Simulation summary

transition-state theory on r2SCAN+rVV10 run on hydroxylated m-ZrO2(-111) surface (4.5 bridging OH/nm²), reaction O-H* + Hf(NMe2)4 → O-Hf(NMe2)3* + HNMe2 (Hf(NMe2)4 = tetrakis(dimethylamido)hafnium), supercell area 1.33 nm², p_gas = 10 Pa (remark: this method missed its lab check on sticking probabilities; includes a rearrangement of the surface) finished: activation energy of the reaction from the adsorbed state, from the local Arrhenius slope at 250 °C = 0.45 eV, log10 of the forward prefactor in s⁻¹ at 250 °C, with the adsorbed state as the initial state = 13.2, common logarithm of the forward reaction rate coefficient (per second, from the adsorbed state) at 250 °C = 8.9
transition-state theory on ωB97M-V//r2SCAN+rVV10 run on methylated amorphous SiO2 with 2.8 Si-CH3/nm² and 1.4 OH/nm² (model of SiOCH), reaction O-H* + RuCpEt(CO)2 → O-RuEt(CO)2* + CpH (RuCpEt(CO)2 = dicarbonyl(cyclopentadienyl)(ethyl)ruthenium) at a full inhibitor layer of (dimethylamino)trimethylsilane (bound by SiMe3(NMe2) + H* → SiC3H9* + C2H7N; 0.7 per nm²), supercell area 1.45 nm², p_gas = 10 Pa (remark: not checked against measurements; one patch of a glass that a learned potential made; the slab may have a lower form; with estimated vibrations) finished: activation energy of the reaction from the adsorbed state, from the local Arrhenius slope at 250 °C = 1.90 eV, common logarithm of the forward reaction rate coefficient (per second, from the adsorbed state) at 250 °C = -5.9, log10 of the reverse rate constant in s⁻¹ at 250 °C = 7.6, Arrhenius activation energy of the gaseous product's desorption step, 250 °C = 0.98 eV, log10 of the rate coefficient for desorption of the gaseous product in s⁻¹ at 250 °C = 8.0, decadic logarithm of the reaction probability per incident molecule at 250 °C = -18.3
transition-state theory on r2SCAN+rVV10 run on bare W(110), reaction Mo(NtBu)2(NMe2)2 → Mo(NtBu)2(NMe2)* + NMe2* (Mo(NtBu)2(NMe2)2 = bis(tert-butylimido)bis(dimethylamido)molybdenum) at a full inhibitor layer of aniline (bound by aniline → C6H6N* + ½ H2; 2.0 per nm²), less one molecule per cell,, 1.48 nm² cell, gas at 10 Pa (remark: not checked against measurements; with estimated vibrations) finished: activation energy of the reaction from the adsorbed state, from the local Arrhenius slope at 250 °C = 0.50 eV, log10 of the forward prefactor in s⁻¹ at 250 °C, with the adsorbed state as the initial state = 13.1, common logarithm of the forward reaction rate coefficient (per second, from the adsorbed state) at 250 °C = 8.3, log10 of the reverse rate constant in s⁻¹ at 250 °C = 1.7, decadic logarithm of the reaction probability per incident molecule at 250 °C = 0.0
transition-state theory on ωB97M-V//r2SCAN+rVV10 run on amorphous Ta2O5 with 4.7 OH/nm², reaction O-H* + MoF6 → O-MoF5* + HF, supercell area 1.27 nm², p_gas = 10 Pa (remark: r2SCAN+rVV10 missed its lab check on sticking probabilities; a lower path may exist; a proton moves first, over the path's highest saddle; includes a surface proton's move; one patch of a glass that a learned potential made; other bonds change too; the slab has a lower form) finished: activation energy of the reaction from the adsorbed state, from the local Arrhenius slope at 250 °C = 0.05 eV, common logarithm of the forward reaction rate coefficient (per second, from the adsorbed state) at 250 °C = 12.6
transition-state theory on rev-vdW-DF2//r2SCAN+rVV10 run on bare TiN(100), reaction C6H9* + H2O → hexyne + OH* at a full inhibitor layer of 3-hexyne (bound by hexyne → C6H9* + ½ H2; 2.8 per nm²), 1.78 nm² cell, gas at 10 Pa (remark: r2SCAN+rVV10 missed its lab check on layers' densities and losses) finished: activation energy of the reaction from the adsorbed state, from the local Arrhenius slope at 250 °C = 0.42 eV, common logarithm of the forward reaction rate coefficient (per second, from the adsorbed state) at 250 °C = 8.8, log10 of the reverse rate constant in s⁻¹ at 250 °C = 5.5, Arrhenius activation energy of the gaseous product's desorption step, 250 °C = 0.98 eV, log10 of the rate coefficient for desorption of the gaseous product in s⁻¹ at 250 °C = 8.7, decadic logarithm of the reaction probability per incident molecule at 250 °C = -0.1
transition-state theory on r2SCAN+rVV10 run on pristine Cu(111), reaction HfCpCl3 → Hf(C5H5)Cl2* + Cl* (HfCpCl3 = trichloro(cyclopentadienyl)hafnium), supercell area 0.88 nm², p_gas = 10 Pa (remark: this method missed its lab check on sticking probabilities) finished: activation energy of the reaction from the adsorbed state, from the local Arrhenius slope at 250 °C = 0.08 eV, log10 of the forward prefactor in s⁻¹ at 250 °C, with the adsorbed state as the initial state = 12.6, common logarithm of the forward reaction rate coefficient (per second, from the adsorbed state) at 250 °C = 11.9, log10 of the reverse rate constant in s⁻¹ at 250 °C = 10.1, log10(forward TOF / s⁻¹) at 250 °C, without the back reaction = 4.1
transition-state theory on rev-vdW-DF2//r2SCAN+rVV10 run on amorphous TiO2 with 4.1 OH per nm², reaction O-H* + Ru(EtCp)2 → O-Ru(EtCp)* + EtCpH (Ru(EtCp)2 = bis(ethylcyclopentadienyl)ruthenium), 1.46 nm² cell, gas at 10 Pa (remark: this method missed its lab check on sticking probabilities; one patch of a glass that a learned potential made) finished: activation energy of the reaction from the adsorbed state, from the local Arrhenius slope at 250 °C = 1.53 eV, common logarithm of the forward reaction rate coefficient (per second, from the adsorbed state) at 250 °C = -2.7, log10 of the reverse rate constant in s⁻¹ at 250 °C = 7.1, decadic logarithm of the reaction probability per incident molecule at 250 °C = -11.6
transition-state theory on optB88-vdW//r2SCAN+rVV10 run on amorphous Al2O3 with 7.2 OH/nm², reaction [C2H5O]* + MoOCl4 → Cl* + [C2H5O]MoOCl3 at a full inhibitor layer of ethanol (bound by EtOH + OH* → C2H5O* + H2O; 5.4 per nm²), less one molecule per cell,, supercell area 1.11 nm², p_gas = 10 Pa (remark: not checked against measurements; an unconfirmed saddle; one patch of a glass that a learned potential made; the slab has a lower form; with estimated vibrations) finished: activation energy of the reaction from the adsorbed state, from the local Arrhenius slope at 400 °C = 0.61 eV, common logarithm of the forward reaction rate coefficient (per second, from the adsorbed state) at 400 °C = 8.6, decadic logarithm of the reaction probability per incident molecule at 400 °C = -2.8
transition-state theory on optB88-vdW//r2SCAN+rVV10 run on NH2/NH-terminated amorphous Si3N4 (4.3 NH2/nm², 4.3 NH/nm²), reaction N-H* + Ru(tmm)(CO)3 → N-Ru(CO)3(tmm·H)* (Ru(tmm)(CO)3 = tricarbonyl(trimethylenemethane)ruthenium) at a full inhibitor layer of CF3COOH (bound by CF3COOH + NH2* → C2O2F3* + NH3; 3.4 per nm²), less one molecule per cell,, supercell area 1.16 nm², p_gas = 10 Pa (remark: not checked against measurements; from a constrained structure, not a true saddle; its edge-sharing tetrahedra may be unusually reactive; one patch of a glass that a learned potential made; the slab has a lower form; the true top may be higher; with estimated vibrations) finished: activation energy of the reaction from the adsorbed state, from the local Arrhenius slope at 250 °C = 1.13 eV, common logarithm of the forward reaction rate coefficient (per second, from the adsorbed state) at 250 °C = 2.2, log10 of the reverse rate constant in s⁻¹ at 250 °C = 8.3, log10(forward TOF / s⁻¹) at 250 °C, without the back reaction = -3.4
transition-state theory on rev-vdW-DF2//r2SCAN+rVV10 run on pristine Ru(0001), reaction Ru(EtCp)2 → C14H17Ru* + H* (by C-H scission; Ru(EtCp)2 = bis(ethylcyclopentadienyl)ruthenium) at a full inhibitor layer of bis(dimethylamino)dimethylsilane (bound by SiMe2(NMe2)2 → SiC6H17N2* + ½ H2; 1.9 per nm²), supercell area 1.57 nm², p_gas = 10 Pa (remark: not checked against measurements; an unconfirmed saddle; the inhibitors move aside, over an unknown barrier; with estimated vibrations) finished: activation energy of the reaction from the adsorbed state, from the local Arrhenius slope at 250 °C = 0.65 eV, common logarithm of the forward reaction rate coefficient (per second, from the adsorbed state) at 250 °C = 6.6, log10 of the reverse rate constant in s⁻¹ at 250 °C = 8.5, decadic logarithm of the reaction probability per incident molecule at 250 °C = -6.5
transition-state theory on optB88-vdW//r2SCAN+rVV10 run on pristine Pt(111), reaction butanal → C4H7O* + H* (by C-H scission), supercell area 1.07 nm², p_gas = 10 Pa (remark: r2SCAN+rVV10 missed its lab check on sticking probabilities; its electronic state is in doubt) finished: activation energy of the reaction from the adsorbed state, from the local Arrhenius slope at 250 °C = 0.11 eV, common logarithm of the forward reaction rate coefficient (per second, from the adsorbed state) at 250 °C = 11.4, log10 of the reverse rate constant in s⁻¹ at 250 °C = 2.7, decadic logarithm of the reaction probability per incident molecule at 250 °C = -0.8
transition-state theory on HSE06-D3(BJ)//r2SCAN+rVV10 run on amorphous MoO3 with 4.1 OH per nm² (a model of molybdenum's native oxide), reaction O-H* + MoO2Cl2 → O-MoO2Cl* + HCl at a full inhibitor layer of aniline (bound by aniline + OH* → C6H6N* + H2O; 2.7 per nm²), 1.46 nm² cell, gas at 10 Pa (remark: not checked against measurements; from a constrained structure, not a true saddle; one patch of a glass that a learned potential made; with estimated vibrations) finished: activation energy of the reaction from the adsorbed state, from the local Arrhenius slope at 400 °C = 0.87 eV, common logarithm of the forward reaction rate coefficient (per second, from the adsorbed state) at 400 °C = 6.7, log10 of the reverse rate constant in s⁻¹ at 400 °C = 8.4, decadic logarithm of the reaction probability per incident molecule at 400 °C = -5.5
transition-state theory on rev-vdW-DF2//r2SCAN+rVV10 run on bare C54-TiSi2(001), reaction Hacac → acac* + H* (by O-H scission; Hacac = acetylacetone (enol)), 1.57 nm² cell, gas at 10 Pa (remark: this method missed its lab check on sticking probabilities; its electronic state is in doubt; other bonds change too; the slab has a lower form) finished: activation energy of the reaction from the adsorbed state, from the local Arrhenius slope at 250 °C = 0.69 eV, common logarithm of the forward reaction rate coefficient (per second, from the adsorbed state) at 250 °C = 5.4, log10 of the reverse rate constant in s⁻¹ at 250 °C = 0.1, decadic logarithm of the reaction probability per incident molecule at 250 °C = 0.0
transition-state theory on HSE06-D3(BJ)//r2SCAN+rVV10 run on amorphous WO3 with 4.1 OH per nm² (a model of tungsten's native oxide), reaction [C4H9S]* + MoCl5 → Cl* + [C4H9S]MoCl4 at a full inhibitor layer of butanethiol (bound by BuSH + OH* → C4H9S* + H2O; 4.1 per nm²), 1.46 nm² cell, gas at 10 Pa (remark: not checked against measurements; a lower path may exist; an unconfirmed saddle; one patch of a glass that a learned potential made; with estimated vibrations) finished: activation energy of the reaction from the adsorbed state, from the local Arrhenius slope at 400 °C = 1.06 eV, common logarithm of the forward reaction rate coefficient (per second, from the adsorbed state) at 400 °C = 4.6, decadic logarithm of the reaction probability per incident molecule at 400 °C = -7.1
transition-state theory on HSE06-D3(BJ)//r2SCAN+rVV10 run on wurtzite CoO(0001) with 5.7 bridging OH per nm² (a model of cobalt's native oxide), reaction O-H* + HfCl4 → O-HfCl3* + HCl, 1.40 nm² cell, gas at 10 Pa (remark: r2SCAN+rVV10 missed its lab check on sticking probabilities; includes a rearrangement of the surface; other bonds change too; the products lie above the transition state; the saddle covers only an earlier part of the step; the saddle covers only part of the step; with estimated vibrations) finished: activation energy of the reaction from the adsorbed state, from the local Arrhenius slope at 250 °C = 0.59 eV, common logarithm of the forward reaction rate coefficient (per second, from the adsorbed state) at 250 °C = 6.7
transition-state theory on rev-vdW-DF2//r2SCAN+rVV10 run on pristine Mo(110), reaction Mo(PhEt)2 → C16H19Mo* + H* (by C-H scission; Mo(PhEt)2 = bis(ethylbenzene)molybdenum) at a full inhibitor layer of ethanol (bound by EtOH → C2H5O* + ½ H2; 5.9 per nm²), less one molecule per cell,, supercell area 1.54 nm², p_gas = 10 Pa (remark: not checked against measurements; an unconfirmed saddle; the inhibitors move aside, over an unknown barrier; the reference layer relaxed to a lower form; with estimated vibrations) finished: activation energy of the reaction from the adsorbed state, from the local Arrhenius slope at 250 °C = 0.79 eV, common logarithm of the forward reaction rate coefficient (per second, from the adsorbed state) at 250 °C = 4.9, log10 of the reverse rate constant in s⁻¹ at 250 °C = 2.5, decadic logarithm of the reaction probability per incident molecule at 250 °C = -8.6
transition-state theory on rev-vdW-DF2//r2SCAN+rVV10 run on amorphous HfO2 with 6.7 OH/nm², reaction Hf(NMe2)4 → HfC8H24N4(H)* (in which the surface's O-H bond parts, with what it took from the surface in brackets; Hf(NMe2)4 = tetrakis(dimethylamido)hafnium) at a full inhibitor layer of 2,2,6,6-tetramethyl-3,5-heptanedione (enol) (bound by Hthd + OH* → C11H19O2* + H2O; 1.7 per nm²), supercell area 1.19 nm², p_gas = 10 Pa (remark: not checked against measurements; one patch of a glass that a learned potential made; with estimated vibrations) finished: activation energy of the reaction from the adsorbed state, from the local Arrhenius slope at 250 °C = 1.73 eV, common logarithm of the forward reaction rate coefficient (per second, from the adsorbed state) at 250 °C = -6.6, log10 of the reverse rate constant in s⁻¹ at 250 °C = 1.8, log10(forward TOF / s⁻¹) at 250 °C, without the back reaction = -17.3
transition-state theory on HSE06-D3(BJ)//r2SCAN+rVV10 run on OH-covered Cu2O(100) (5.6 bridging OH per nm²), a model for native Cu oxide, reaction [C5H7O2]* + HfCl4 → Cl* + [C5H7O2]HfCl3* at a full inhibitor layer of acetylacetone (enol) (bound by Hacac + OH* → C5H7O2* + H2O; 2.8 per nm²), supercell area 1.43 nm², p_gas = 10 Pa (remark: not checked against measurements; from a constrained structure, not a true saddle; with estimated vibrations) finished: activation energy of the reaction from the adsorbed state, from the local Arrhenius slope at 250 °C = 0.39 eV, common logarithm of the forward reaction rate coefficient (per second, from the adsorbed state) at 250 °C = 8.2, log10(forward TOF / s⁻¹) at 250 °C, without the back reaction = -1.1
transition-state theory on ωB97M-V//r2SCAN+rVV10 run on a-Si2N2O with NH2, OH and NH surface densities of 1.7, 3.4 and 3.4 nm⁻², reaction O-H* + SnCl4 → O-SnCl3* + HCl, supercell area 1.18 nm², p_gas = 10 Pa (remark: r2SCAN+rVV10 missed its lab check on sticking probabilities; its edge-sharing tetrahedra may be unusually reactive; one patch of a glass that a learned potential made; the slab has a lower form; with estimated vibrations) finished: activation energy of the reaction from the adsorbed state, from the local Arrhenius slope at 250 °C = 0.94 eV, common logarithm of the forward reaction rate coefficient (per second, from the adsorbed state) at 250 °C = 3.5, log10 of the reverse rate constant in s⁻¹ at 250 °C = 11.3, decadic logarithm of the reaction probability per incident molecule at 250 °C = -3.5
transition-state theory on optB88-vdW//r2SCAN+rVV10 run on pristine Co(0001), reaction AlMe2(OiPr) → C5H12AlO* + H* (by C-H scission; AlMe2(OiPr) = isopropoxodimethylaluminium), supercell area 0.84 nm², p_gas = 10 Pa (remark: r2SCAN+rVV10 missed its lab check on sticking probabilities; with estimated vibrations) finished: activation energy of the reaction from the adsorbed state, from the local Arrhenius slope at 250 °C = 0.40 eV, common logarithm of the forward reaction rate coefficient (per second, from the adsorbed state) at 250 °C = 8.2, log10 of the reverse rate constant in s⁻¹ at 250 °C = 3.9, decadic logarithm of the reaction probability per incident molecule at 250 °C = 0.0